Q: What does PET-OMat-S (machine-learned potential) give for Ti3ZrHf2C2N4 (#38)?
A: The bulk modulus is 245 GPa.

Task: estimate the SevenNet-0 (machine-learned potential) result for TiHf2Si3C6 (#157).
Answer: bulk modulus 193 GPa

Q: What does SevenNet-l3i5 (machine-learned potential) give for TiMg2GeO6 (#146)?
A: The bulk modulus is 165 GPa.

Task: estimate the DFT-PBEsol result for InGa3AlBP6 (P1).
Answer: bulk modulus 90 GPa

Task: estimate the MACE-MPA-0+D3(BJ) (machine-learned potential) result for GaAl4P5 (Imm2).
Answer: bulk modulus 98 GPa

Task: estimate the PBE+D3(BJ) result for CuPt-ordered InAlP2 (R3m).
Answer: bulk modulus 76 GPa

Task: estimate the GFN1-xTB (tight binding) result for InP.
Answer: bulk modulus 68 GPa
In experiments on it, the bulk modulus is 71.1 GPa (zincblende, ultrasonic).

Q: What does DFT-PBE give for GaAlSc2N4 (#8)?
A: The bulk modulus is 198 GPa.

Task: estimate the GFN1-xTB (tight binding) result for InGa2Al2As2P3 (Cm).
Answer: bulk modulus 68 GPa

Q: What does PET-OMat-S (machine-learned potential) give for Sn5SiGe6 (#156)?
A: The bulk modulus is 47 GPa.

Task: estimate the MACE-MPA-0 (machine-learned potential) result for Zn2Mg2Te3Se (#160).
Answer: bulk modulus 41 GPa

Q: What does MACE-MPA-0 (machine-learned potential) give for AlGaInSbAs2 (#5)?
A: The bulk modulus is 55 GPa.

Task: estimate the PET-OMat-S (machine-learned potential) result for Ni2CoMn (#47) (remark: not the ground state).
Answer: bulk modulus 157 GPa

Q: What does DFT-PBE give for 3C-SiC?
A: The bulk modulus is 213 GPa.
When it is measured, the bulk modulus is 224 GPa (β (cubic)).

Task: estimate the DFT-PBE result for rock-salt LuS.
Answer: bulk modulus 102 GPa

Task: estimate the PET-OMAD-S (machine-learned potential) result for TiHf2C3 (#164).
Answer: bulk modulus 230 GPa